Computed values

HfSnO4 (space group No. 141), Sb atom occupying a Hf lattice site (Sb(Hf)), 1 in 4 by DFT-PBE (remark: doubtful) => net spin magnetisation per cell 0.109 Bohr magnetons, maximum atom-resolved spin moment 0.017 Bohr magnetons
Ga2AlSb3 (space group No. 156), neutral Ga-on-Sb antisite defect (Ga(Sb)) (site 1 of 6), 36-atom cell by PBE+D3 (remark: doubtful: the moment doesn't fit the electron count, so bands are partly filled on this k-mesh) => net spin magnetisation per cell 0.624 Bohr magnetons, maximum atom-resolved spin moment 0.107 Bohr magnetons